DFT results

DFT (r2SCAN) gives B2 cobalt aluminide a maximum atomic magnetic moment μ_max of 0.59 μ_B, a net magnetization of 0.00 T, an absolute DOS spin polarization at E_F of 0.00 % and an energy by which FM order is favored over the best competing order of -21.2 meV per magnetic atom.
DFT (r2SCAN) predicts that Co3Th (space group Pnma) has a maximum atomic magnetic moment μ_max of 1.81 μ_B, a net magnetization of 0.67 T, an absolute DOS spin polarization at E_F of 37 % and an energy by which FM order is favored over the best competing order of 49 meV per magnetic atom.
r2SCAN+U gives Ni8Co3Mn3O16 (space group C2/m) a maximum atomic magnetic moment μ_max of 4.17 μ_B, a net magnetization of 0.47 T and an energy by which FM order is favored over the best competing order of -83 meV per magnetic atom.
r2SCAN+U gives NiCu16Ca7O32 (space group C2) (remark: the magnetic order is undecided) a maximum atomic magnetic moment μ_max of 1.69 μ_B, a net magnetization of 0.04 T and an energy by which FM order is favored over the best competing order of 0.0 meV per magnetic atom.